Relaxed structures from a DFT study of these cases:
- bis(cyclopentadienyl)dimethylhafnium adsorbed on a disordered RuO2 layer on Ru(0001), with 3.8 OH per nm² (a model of ruthenium's native oxide)
- the reaction HfCp2Me2 → HfC11H13* + CH3* (HfCp2Me2 = bis(cyclopentadienyl)dimethylhafnium) on a disordered RuO2 layer on Ru(0001), with 3.8 OH per nm² (a model of ruthenium's native oxide)
- the reaction HfCp2Me2 → Hf(C5H5)2Me* + Me* (HfCp2Me2 = bis(cyclopentadienyl)dimethylhafnium) on a disordered RuO2 layer on Ru(0001), with 3.8 OH per nm² (a model of ruthenium's native oxide)
- the reaction O-H* + HfCp2Me2 → O-Hf(C5H5)Me2* + CpH (HfCp2Me2 = bis(cyclopentadienyl)dimethylhafnium) on a disordered RuO2 layer on Ru(0001), with 3.8 OH per nm² (a model of ruthenium's native oxide)

They can include metastable forms and reference structures, such as a clean host or a free molecule. Learned potentials proposed many of the starting structures, and made any amorphous part.

A slab (C12H22HfO35Ru91, net moment 4.6 μB), relaxed in r2SCAN+rVV10 with the first 25 atoms held:
161
Lattice="13.485 0 0 -6.7425 11.6784 0 0 0 30" pbc="T T F"
Ru 1.348 0.779 6
Ru 4.045 0.779 6
Ru 6.742 0.779 6
Ru 9.44 0.779 6
Ru 12.136 0.779 6
Ru 0 3.114 6
Ru 2.697 3.114 6
Ru 5.394 3.114 6
Ru 8.091 3.114 6
Ru 10.788 3.114 6
Ru -1.348 5.45 6
Ru 1.348 5.45 6
Ru 4.045 5.45 6
Ru 6.742 5.45 6
Ru 9.44 5.45 6
Ru -2.697 7.786 6
Ru 0 7.786 6
Ru 2.697 7.786 6
Ru 5.394 7.786 6
Ru 8.091 7.786 6
Ru -4.045 10.121 6
Ru -1.348 10.121 6
Ru 1.348 10.121 6
Ru 4.045 10.121 6
Ru 6.742 10.121 6
Ru 5.388 1.563 8.027
Ru 1.343 3.896 8.035
Ru 6.748 3.871 8.043
Ru 9.421 3.874 8.026
Ru -2.676 6.222 8.024
Ru -0.022 6.239 8.039
Ru 2.725 6.236 8.049
Ru 8.085 6.244 8.031
Ru -4.041 8.548 8.042
Ru -1.349 8.567 8.047
Ru 1.35 8.566 8.037
Ru 6.746 8.558 8.017
Ru -5.371 10.918 8.035
Ru -2.706 10.892 8.038
Ru 0.011 1.539 8.073
Ru 10.779 1.537 8.073
Ru 2.67 1.567 8.077
Ru 8.099 1.553 8.077
Ru -1.357 3.894 8.063
Ru 4.043 3.899 8.057
Ru 5.397 6.221 8.054
Ru 4.073 8.596 8.067
Ru -0.004 10.894 8.059
Ru 2.712 10.88 8.088
Ru 5.391 10.917 8.069
Ru 9.441 5.42 10.021
Ru 1.343 5.525 10.03
Ru 6.823 10.249 10.049
Ru 6.677 0.747 10.106
Ru 4.045 0.872 10.111
Ru 5.392 3.089 10.114
Ru 10.738 3.084 10.06
Ru -0.026 3.187 10.085
Ru 6.765 5.405 10.074
Ru 4.092 5.466 10.147
Ru -2.695 7.726 10.088
Ru 5.42 7.709 10.138
Ru -0.022 7.796 10.114
Ru 2.771 7.794 10.097
Ru 8.161 7.782 10.123
Ru 1.248 10.028 10.141
Ru -3.984 10.06 10.107
Ru -1.305 10.126 10.148
Ru 1.311 0.833 10.239
Ru 12.172 0.816 10.176
Ru 9.435 0.85 10.216
Ru 8.116 3.024 10.185
Ru 2.624 3.176 10.152
Ru -1.31 5.438 10.191
Ru 4.247 10.07 10.278
O 2.6 10.752 11.391
O -0.621 4.228 11.809
O -2.746 9.829 11.837
O 9.004 2.126 11.86
O 9.527 5.062 11.925
O 6.54 0.535 12.021
O 4.027 1.319 11.991
O 6.72 5.119 12.037
O 1.166 6.068 11.99
O 2.298 3.454 12.115
O 5.611 7.493 12.071
O 8.444 7.651 12.145
O 2.966 7.93 12.078
O 11.956 1.174 12.206
Ru 6.818 8.972 12.244
O 5.098 10.027 12.23
O 1.342 1.048 12.259
Ru -3.885 11.51 12.343
Ru 4.18 3.248 12.388
O 4.121 5.294 12.385
Ru 6.561 11.407 12.35
Ru 7.071 2.317 12.663
Ru -2.162 5.464 12.746
Ru -0.304 7.469 12.68
Ru -3.019 7.979 12.652
Ru 1.678 9.344 12.654
Ru -0.826 10.383 12.76
O -5.376 10.277 12.89
Ru 8.167 5.823 13.113
Ru 0.867 4.531 13.161
Ru 2.624 6.429 13.258
Ru 5.719 6.085 13.437
O 5.453 2.673 13.619
O 7.999 3.886 13.638
O -1.456 8.664 13.617
O 11.045 3.773 13.658
O -0.533 5.818 13.807
O -3.461 6.457 13.825
O 1.265 7.824 13.828
O 0.754 10.537 13.778
Ru 12.1 2.077 13.891
O -2.416 11.259 13.859
H 4.61 0.485 14.069
Ru 9.473 2.722 14.081
O 0.172 2.981 14.067
H 7.961 0.504 14.176
O 7.863 1.473 14.335
O 7.182 6.949 14.331
O 12.994 0.269 14.364
O 4.212 7.014 14.462
O 2.258 4.907 14.632
H 5.638 3.972 14.666
H 5.561 11.414 14.781
O 5.613 4.899 14.973
O 10.798 1.619 15.06
H 4.167 6.47 15.263
H 1.773 5.25 15.395
H 8.267 4.02 15.838
H 6.46 2.24 15.963
C 9.257 3.532 15.979
H 10.065 4.242 16.148
H 7.575 6.579 16.3
H 9.281 2.656 16.643
C 6.439 2.388 17.034
H 5.059 4.098 17.273
H -3.411 6.339 17.258
C 7.85 6.38 17.331
H 7.869 0.837 17.736
C 5.706 3.369 17.735
C 9.168 6.24 17.837
C 7.192 1.645 17.972
Hf 8.063 4.004 18.058
H 5.879 6.23 18.337
C 6.955 6.19 18.403
H 10.673 3.606 19.029
H 9.836 2.05 19.101
C 5.997 3.221 19.118
C 9.084 5.966 19.219
C 6.914 2.152 19.261
C 9.723 3.123 19.283
C 7.713 5.914 19.571
H 5.578 3.809 19.921
H 9.913 5.805 19.888
H 7.34 1.799 20.187
H 9.587 3.249 20.362
H 7.32 5.727 20.559

A slab (C12H22HfO35Ru91, net moment 3 μB), relaxed in r2SCAN+rVV10 with the first 25 atoms held:
161
Lattice="13.485 0 0 -6.7425 11.6784 0 0 0 30" pbc="T T F"
Ru 1.348 0.779 6
Ru 4.045 0.779 6
Ru 6.742 0.779 6
Ru 9.44 0.779 6
Ru 12.136 0.779 6
Ru 0 3.114 6
Ru 2.697 3.114 6
Ru 5.394 3.114 6
Ru 8.091 3.114 6
Ru 10.788 3.114 6
Ru -1.348 5.45 6
Ru 1.348 5.45 6
Ru 4.045 5.45 6
Ru 6.742 5.45 6
Ru 9.44 5.45 6
Ru -2.697 7.786 6
Ru 0 7.786 6
Ru 2.697 7.786 6
Ru 5.394 7.786 6
Ru 8.091 7.786 6
Ru -4.045 10.121 6
Ru -1.348 10.121 6
Ru 1.348 10.121 6
Ru 4.045 10.121 6
Ru 6.742 10.121 6
Ru 5.392 1.563 8.029
Ru 1.344 3.898 8.024
Ru 4.043 3.899 8.047
Ru 9.434 3.884 8.01
Ru -2.677 6.231 8.027
Ru -0.017 6.25 8.034
Ru -4.039 8.54 8.026
Ru 1.353 8.572 8.036
Ru 6.742 8.556 8.011
Ru -5.37 10.913 8.035
Ru 0.002 1.544 8.054
Ru 8.1 1.549 8.066
Ru 2.678 1.567 8.064
Ru 10.785 1.551 8.065
Ru -1.354 3.898 8.054
Ru 6.75 3.881 8.059
Ru 2.734 6.237 8.052
Ru 5.411 6.204 8.072
Ru 8.076 6.238 8.054
Ru -1.346 8.587 8.088
Ru 4.074 8.584 8.066
Ru -2.693 10.888 8.053
Ru -0.028 10.884 8.074
Ru 2.706 10.892 8.099
Ru 5.387 10.919 8.058
Ru 9.455 5.432 10.032
Ru 1.349 5.522 10.023
Ru 6.698 0.75 10.119
Ru 1.311 0.821 10.148
Ru 4.048 0.856 10.093
Ru 2.615 3.15 10.139
Ru 5.416 3.078 10.116
Ru 8.095 3.059 10.107
Ru 10.747 3.104 10.054
Ru -0.022 3.196 10.067
Ru 6.783 5.362 10.146
Ru 5.43 7.68 10.14
Ru -2.685 7.779 10.121
Ru 0.001 7.797 10.128
Ru 2.794 7.781 10.115
Ru 8.182 7.787 10.124
Ru 1.241 10.037 10.148
Ru -4.043 10.076 10.074
Ru 6.804 10.26 10.052
Ru 12.166 0.821 10.185
Ru 9.443 0.865 10.186
Ru -1.293 5.435 10.16
Ru 4.11 5.439 10.158
Ru 4.246 10.035 10.251
Ru -1.356 10.114 10.287
O 2.652 10.786 11.313
O -0.535 4.233 11.767
O 4.005 1.201 12.034
O 8.945 2.267 11.957
O 9.569 5.184 11.952
O 1.269 6.015 12
O 5.704 7.328 12.033
O 6.698 0.601 12.063
O 2.278 3.394 12.113
O 8.49 7.748 12.107
O 3.094 7.84 12.09
O 1.173 0.996 12.172
O 11.824 1.106 12.199
Ru 6.774 8.902 12.206
O 4.997 9.897 12.216
O -2.372 10.257 12.175
Ru 4.153 3.191 12.34
O 6.965 4.806 12.297
Ru -4.018 11.512 12.308
O 4.228 5.198 12.418
Ru 6.413 11.325 12.358
Ru 6.925 2.515 12.461
Ru 1.861 9.269 12.578
Ru -2.104 5.578 12.694
Ru -0.145 7.444 12.66
Ru -2.855 8.267 12.654
O -5.513 10.24 12.87
Ru -0.466 10.498 12.896
Ru 0.901 4.49 13.158
Ru 8.314 5.957 13.231
O 11.075 3.768 13.337
Ru 2.744 6.343 13.272
Ru 5.853 5.96 13.491
O 5.379 2.696 13.565
O -1.209 8.722 13.617
O -3.313 6.714 13.735
O 1.24 10.586 13.727
Ru 12.074 2.111 13.807
Ru 9.384 2.893 13.777
O -0.47 5.821 13.784
O 1.415 7.772 13.801
H 7.873 0.874 14.131
O 0.157 2.972 14.056
O 7.728 1.833 14.257
O 7.151 7.104 14.294
C 2.735 0.107 14.376
O 12.831 0.277 14.382
H 5.403 0.667 14.441
O 8.529 4.404 14.363
O 4.33 6.908 14.455
H 3.266 1.042 14.551
O 2.324 4.813 14.618
H 1.693 0.188 14.678
O -1.061 11.464 14.734
H -3.511 10.938 14.837
H 5.38 11.439 14.789
O 10.572 1.998 14.91
H 6.619 4.25 15.029
O 5.807 4.784 14.995
H 4.291 6.499 15.332
H 1.897 5.142 15.42
H 0.665 8.902 15.51
H 4.881 2.474 15.706
H 2.053 11.175 15.904
H -2.498 8.996 16.33
C 0.721 9.463 16.429
C 1.457 10.658 16.639
C 4.929 1.971 16.66
H -3.631 10.258 16.845
Hf -0.96 11.27 16.82
H 2.921 1.048 16.879
C -2.654 9.813 17.047
C 3.9 1.243 17.287
H 7.011 2.427 17.308
C 6.062 1.953 17.511
C 0.081 9.131 17.641
H -0.56 8.28 17.801
H -2.719 9.35 18.037
C 1.262 11.061 17.975
H 8.43 0.261 18.434
C 4.381 0.785 18.537
C 0.397 10.125 18.594
C 5.706 1.245 18.687
H 3.83 0.185 19.245
H 6.341 1.073 19.541
H 0.042 10.161 19.614

A slab (C7H16HfO35Ru91, net moment 2.2 μB), relaxed in r2SCAN+rVV10 with the first 25 atoms held:
150
Lattice="13.485 0 0 -6.7425 11.6784 0 0 0 30" pbc="T T F"
Ru 1.348 0.779 6
Ru 4.045 0.779 6
Ru 6.742 0.779 6
Ru 9.439 0.779 6
Ru 12.136 0.779 6
Ru 0 3.114 6
Ru 2.697 3.114 6
Ru 5.394 3.114 6
Ru 8.091 3.114 6
Ru 10.788 3.114 6
Ru -1.349 5.45 6
Ru 1.348 5.45 6
Ru 4.045 5.45 6
Ru 6.742 5.45 6
Ru 9.439 5.45 6
Ru -2.697 7.786 6
Ru 0 7.786 6
Ru 2.697 7.786 6
Ru 5.394 7.786 6
Ru 8.091 7.786 6
Ru -4.046 10.121 6
Ru -1.349 10.121 6
Ru 1.348 10.121 6
Ru 4.045 10.121 6
Ru 6.742 10.121 6
Ru 5.385 1.563 8.033
Ru -1.359 3.899 8.048
Ru 1.339 3.908 8.026
Ru 4.037 3.902 8.038
Ru 9.429 3.881 8.014
Ru -2.678 6.225 8.025
Ru -0.012 6.244 8.047
Ru 2.723 6.227 8.047
Ru -4.042 8.544 8.046
Ru 1.35 8.569 8.026
Ru 6.748 8.557 8.02
Ru -5.374 10.919 8.039
Ru -2.702 10.889 8.041
Ru 0.004 1.534 8.061
Ru 10.778 1.547 8.068
Ru 2.665 1.563 8.07
Ru 8.095 1.55 8.069
Ru 6.743 3.881 8.062
Ru 5.411 6.21 8.075
Ru 8.074 6.239 8.057
Ru -1.342 8.568 8.053
Ru 4.078 8.591 8.064
Ru -0.003 10.893 8.061
Ru 2.712 10.89 8.102
Ru 5.389 10.914 8.067
Ru 9.435 5.421 10.032
Ru 6.682 0.759 10.112
Ru 4.029 0.875 10.103
Ru 5.381 3.09 10.112
Ru 8.094 3.059 10.12
Ru 10.742 3.098 10.052
Ru -0.033 3.175 10.057
Ru 2.595 3.158 10.123
Ru 6.775 5.364 10.146
Ru 1.361 5.53 10.059
Ru -2.677 7.737 10.097
Ru 5.435 7.701 10.147
Ru 0.01 7.797 10.135
Ru 2.761 7.797 10.07
Ru 8.168 7.778 10.144
Ru 1.246 10.03 10.144
Ru -3.992 10.063 10.109
Ru 6.818 10.248 10.058
Ru 1.299 0.838 10.225
Ru 12.158 0.804 10.171
Ru 9.428 0.858 10.198
Ru -1.292 5.434 10.181
Ru 4.098 5.461 10.154
Ru -1.306 10.122 10.157
Ru 4.25 10.057 10.273
O 2.597 10.787 11.38
O -0.668 4.165 11.742
O -2.737 9.957 11.819
O 9.486 5.094 11.935
O 6.552 0.619 12.049
O 3.982 1.328 11.983
O 8.834 2.235 11.975
O 2.99 8.07 12.011
O 2.205 3.432 12.107
O 1.341 5.977 12.067
O 5.717 7.39 12.062
O 11.846 1.115 12.196
O 8.405 7.661 12.176
Ru 6.805 8.954 12.242
O 5.063 9.97 12.222
O 1.251 1.044 12.263
Ru 4.083 3.291 12.339
O 6.886 4.826 12.305
O 4.163 5.324 12.349
Ru -3.947 11.541 12.345
Ru 6.496 11.381 12.375
Ru 6.825 2.532 12.48
Ru -0.126 7.403 12.641
Ru -3.027 8.095 12.606
Ru -2.178 5.465 12.68
Ru 1.696 9.43 12.679
Ru -0.815 10.522 12.801
O -5.42 10.285 12.905
Ru 0.777 4.382 13.12
Ru 8.264 5.869 13.266
Ru 2.852 6.601 13.301
O 10.976 3.711 13.424
O -1.369 8.664 13.405
Ru 5.795 6.031 13.484
O 5.277 2.773 13.615
O -0.527 5.774 13.718
Ru 12.009 2.059 13.84
Ru 9.262 2.824 13.813
O -3.362 6.562 13.756
O 1.382 7.866 13.843
O 0.717 10.563 13.823
O -2.488 11.269 13.881
H 7.7 0.803 14.122
H 4.484 0.482 14.187
O 7.592 1.768 14.243
O 0.043 2.987 14.171
O 4.326 7.002 14.31
O 12.822 0.247 14.379
O 2.266 4.973 14.441
O 8.435 4.358 14.469
O 7.202 6.866 14.618
H 5.613 3.896 14.801
H 5.403 11.364 14.78
O 10.452 1.849 14.865
O 5.821 4.817 15.053
H 1.89 5.253 15.286
H -4.193 7.526 15.945
H 6.856 2.427 16.396
Hf 7.291 5.551 16.431
H -3.321 6.085 16.513
H 5.792 7.889 16.534
C 9.255 6.681 16.636
H 9.328 3.208 17.058
C 7.103 3.149 17.16
C 5.974 7.131 17.302
C 8.409 3.566 17.501
H 5.008 6.747 17.644
H 9.243 7.074 17.659
H 5.115 3.82 17.901
C 6.192 3.882 17.952
H 6.459 7.617 18.155
C 8.305 4.543 18.517
C 6.935 4.741 18.794
H 9.129 5.057 18.983
H 6.524 5.435 19.509

A slab (C7H16HfO35Ru91, net moment 1.1 μB), relaxed in r2SCAN+rVV10 with the first 25 atoms held:
150
Lattice="13.485 0 0 -6.7425 11.6784 0 0 0 30" pbc="T T F"
Ru 1.348 0.779 6
Ru 4.045 0.779 6
Ru 6.742 0.779 6
Ru 9.44 0.779 6
Ru 12.136 0.779 6
Ru 0 3.114 6
Ru 2.697 3.114 6
Ru 5.394 3.114 6
Ru 8.091 3.114 6
Ru 10.788 3.114 6
Ru -1.348 5.45 6
Ru 1.348 5.45 6
Ru 4.045 5.45 6
Ru 6.742 5.45 6
Ru 9.44 5.45 6
Ru -2.697 7.786 6
Ru 0 7.786 6
Ru 2.697 7.786 6
Ru 5.394 7.786 6
Ru 8.091 7.786 6
Ru -4.045 10.121 6
Ru -1.348 10.121 6
Ru 1.348 10.121 6
Ru 4.045 10.121 6
Ru 6.742 10.121 6
Ru 5.384 1.563 8.031
Ru -1.36 3.899 8.048
Ru 1.339 3.909 8.027
Ru 4.037 3.902 8.039
Ru 9.43 3.882 8.014
Ru -2.678 6.226 8.024
Ru -0.012 6.245 8.049
Ru 2.723 6.227 8.047
Ru -4.043 8.546 8.043
Ru 1.35 8.569 8.028
Ru 6.747 8.555 8.021
Ru -5.375 10.919 8.039
Ru -2.702 10.888 8.041
Ru 0.005 1.534 8.062
Ru 8.094 1.55 8.068
Ru 10.777 1.547 8.068
Ru 2.664 1.562 8.069
Ru 6.743 3.882 8.06
Ru 5.41 6.209 8.076
Ru 8.073 6.238 8.058
Ru -1.34 8.568 8.053
Ru 4.078 8.591 8.065
Ru -0.004 10.892 8.063
Ru 2.711 10.891 8.102
Ru 5.388 10.914 8.065
Ru 9.44 5.425 10.03
Ru 6.682 0.761 10.11
Ru 4.028 0.876 10.101
Ru 5.389 3.087 10.111
Ru 8.095 3.059 10.116
Ru 10.743 3.097 10.05
Ru -0.035 3.178 10.059
Ru 2.591 3.158 10.12
Ru 6.775 5.361 10.15
Ru 1.362 5.531 10.062
Ru -2.685 7.743 10.091
Ru 5.436 7.7 10.149
Ru 0.013 7.796 10.138
Ru 2.76 7.797 10.069
Ru 8.168 7.779 10.141
Ru 1.248 10.032 10.145
Ru -3.995 10.065 10.107
Ru 6.817 10.246 10.054
Ru 1.299 0.837 10.236
Ru 12.156 0.805 10.167
Ru 9.428 0.858 10.199
Ru -1.295 5.437 10.178
Ru 4.098 5.463 10.157
Ru -1.304 10.121 10.165
Ru 4.25 10.057 10.273
O 2.599 10.79 11.383
O -0.667 4.176 11.748
O -2.724 9.943 11.814
O 9.504 5.105 11.932
O 6.553 0.642 12.048
O 3.985 1.33 11.98
O 8.823 2.25 11.972
O 2.99 8.076 12.011
O 2.21 3.435 12.104
O 1.34 5.983 12.072
O 5.733 7.385 12.068
O 11.853 1.115 12.191
O 8.415 7.657 12.179
Ru 6.816 8.953 12.24
O 5.075 9.971 12.221
O 1.262 1.051 12.27
Ru 4.088 3.292 12.327
O 6.887 4.818 12.317
Ru -3.94 11.536 12.338
O 4.169 5.331 12.359
Ru 6.509 11.385 12.369
Ru 6.822 2.558 12.495
Ru -2.999 8.075 12.6
Ru -2.164 5.467 12.692
Ru -0.129 7.41 12.654
Ru 1.698 9.439 12.681
Ru -0.812 10.531 12.793
O -5.409 10.284 12.908
Ru 0.779 4.387 13.125
Ru 8.279 5.87 13.258
Ru 2.847 6.613 13.304
O 10.984 3.714 13.433
O -1.361 8.681 13.42
Ru 5.779 6.042 13.484
O 5.261 2.781 13.644
O -0.519 5.771 13.743
Ru 12.017 2.058 13.837
Ru 9.272 2.814 13.804
O -3.365 6.557 13.781
O 0.722 10.581 13.82
O 1.383 7.88 13.852
O -2.467 11.289 13.88
H 4.51 0.517 14.136
H 7.7 0.801 14.085
O 7.596 1.763 14.239
O 0.056 2.982 14.176
O 4.319 7.015 14.324
O 12.817 0.237 14.376
O 2.263 4.983 14.452
O 8.433 4.375 14.554
O 7.237 6.786 14.677
H 5.375 11.356 14.739
H 5.439 3.89 14.784
O 10.453 1.848 14.865
O 5.666 4.798 15.1
H 1.869 5.274 15.283
H -4.252 7.55 16.098
Hf 7.3 5.247 16.237
H 6.478 2.215 16.289
H 10.065 5.907 16.296
H 9.07 2.639 16.747
C 9.465 6.703 16.727
H 6.758 8.009 16.758
C 6.879 2.9 17.02
C 8.251 3.134 17.247
H 5.532 6.891 17.367
C 6.616 7.106 17.353
H 9.504 6.859 17.795
H 5.067 3.83 17.921
C 6.144 3.753 17.876
C 8.366 4.135 18.241
H 6.922 7.297 18.381
C 7.061 4.509 18.637
H 9.288 4.525 18.643
H 6.809 5.247 19.38

A slab (C12H22HfO35Ru91, net moment 5.6 μB), relaxed in r2SCAN+rVV10 with the first 25 atoms held:
161
Lattice="13.485 0 0 -6.7425 11.6784 0 0 0 30" pbc="T T F"
Ru 1.348 0.779 6
Ru 4.045 0.779 6
Ru 6.742 0.779 6
Ru 9.439 0.779 6
Ru 12.136 0.779 6
Ru 0 3.114 6
Ru 2.697 3.114 6
Ru 5.394 3.114 6
Ru 8.091 3.114 6
Ru 10.788 3.114 6
Ru -1.349 5.45 6
Ru 1.348 5.45 6
Ru 4.045 5.45 6
Ru 6.742 5.45 6
Ru 9.439 5.45 6
Ru -2.697 7.786 6
Ru 0 7.786 6
Ru 2.697 7.786 6
Ru 5.394 7.786 6
Ru 8.091 7.786 6
Ru -4.046 10.121 6
Ru -1.349 10.121 6
Ru 1.348 10.121 6
Ru 4.045 10.121 6
Ru 6.742 10.121 6
Ru 5.389 1.562 8.026
Ru 1.343 3.896 8.037
Ru 6.746 3.875 8.031
Ru 9.421 3.874 8.026
Ru -2.674 6.22 8.026
Ru -0.024 6.237 8.041
Ru 2.725 6.235 8.048
Ru 8.085 6.242 8.034
Ru -4.041 8.546 8.041
Ru -1.35 8.566 8.046
Ru 1.35 8.565 8.036
Ru 6.746 8.558 8.018
Ru -5.371 10.918 8.033
Ru -2.705 10.892 8.037
Ru 0.008 1.541 8.075
Ru 10.782 1.535 8.072
Ru 2.675 1.571 8.078
Ru 8.1 1.552 8.072
Ru -1.357 3.894 8.068
Ru 4.043 3.899 8.057
Ru 5.399 6.221 8.055
Ru 4.073 8.597 8.067
Ru -0.003 10.892 8.059
Ru 2.713 10.876 8.083
Ru 5.391 10.921 8.074
Ru 9.441 5.419 10.025
Ru 1.342 5.526 10.032
Ru 6.826 10.254 10.049
Ru 6.68 0.746 10.102
Ru 4.051 0.874 10.113
Ru 5.401 3.088 10.109
Ru 10.736 3.079 10.066
Ru -0.028 3.182 10.092
Ru 6.767 5.397 10.078
Ru 4.095 5.469 10.147
Ru -2.696 7.721 10.089
Ru 5.42 7.709 10.139
Ru -0.02 7.795 10.111
Ru 2.769 7.794 10.093
Ru 8.163 7.778 10.123
Ru 1.248 10.024 10.145
Ru -3.984 10.057 10.104
Ru -1.305 10.128 10.147
Ru 1.32 0.836 10.214
Ru 9.437 0.843 10.208
Ru 12.179 0.811 10.194
Ru 8.116 3.016 10.182
Ru 2.627 3.177 10.161
Ru -1.31 5.436 10.213
Ru 4.25 10.072 10.283
O 2.597 10.751 11.397
O 8.999 2.138 11.793
O -0.641 4.212 11.82
O -2.761 9.82 11.83
O 9.511 5.056 11.932
O 6.567 0.553 12.018
O 4.039 1.329 11.992
O 1.162 6.068 11.988
O 2.299 3.455 12.118
O 6.729 5.099 12.051
O 5.62 7.49 12.07
O 8.441 7.649 12.141
O 2.956 7.945 12.073
O 1.358 1.04 12.231
Ru 6.825 8.966 12.236
O 5.104 10.027 12.235
O 11.973 1.178 12.272
Ru 6.576 11.403 12.346
Ru -3.868 11.517 12.339
Ru 4.186 3.267 12.379
O 4.115 5.31 12.364
Ru -3.02 7.963 12.648
Ru 7.12 2.327 12.662
Ru -0.312 7.455 12.666
Ru 1.661 9.348 12.666
Ru -0.842 10.394 12.744
Ru -2.18 5.422 12.765
O -5.358 10.271 12.869
Ru 8.162 5.821 13.133
Ru 0.861 4.533 13.164
Ru 2.624 6.439 13.251
Ru 5.717 6.073 13.443
O 5.492 2.7 13.568
O -1.457 8.665 13.593
O 11.02 3.717 13.744
O 8.036 3.909 13.706
O -0.544 5.807 13.802
O -3.46 6.452 13.825
O 1.247 7.82 13.823
O 0.721 10.56 13.768
O -2.422 11.259 13.859
Ru 12.162 2.044 13.958
O 0.234 2.96 14.031
H 4.607 0.482 14.08
H 3.459 10.748 14.132
H 7.99 0.574 14.277
O 7.177 6.937 14.347
O 13.188 0.296 14.367
O 7.886 1.541 14.406
Ru 9.465 2.823 14.381
O 4.208 7.022 14.447
O 2.259 4.914 14.621
H 5.713 3.966 14.702
H 5.876 11.348 14.835
O 5.551 4.896 14.946
C 3.509 10.359 15.142
H 5.594 9.539 15.235
O 10.901 1.612 15.337
H 4.16 6.524 15.278
H 1.799 5.261 15.397
C 4.672 9.804 15.737
H 9.259 4.908 15.852
H 1.485 10.739 15.98
C 9.283 3.853 16.127
C 2.492 10.382 16.118
H 0.297 1.759 16.388
H 8.335 3.545 16.567
H 10.122 3.623 16.779
Hf 10.993 0.315 16.934
C 4.355 9.458 17.072
C -0.216 1.37 17.255
C 3.016 9.825 17.311
H -6.295 10.928 17.271
H 8.335 1.079 17.353
C 13.339 0.036 17.713
H 5.027 8.985 17.771
C 9.195 1.077 18.032
H -1.384 3.114 17.992
C -1.1 2.078 18.099
H 2.476 9.703 18.237
H 9.334 2.096 18.4
H 8.917 0.46 18.892
C 5.77 11.606 18.863
C 11.926 1.19 19.099
H 5.621 10.72 19.46
H 11.237 1.429 19.893
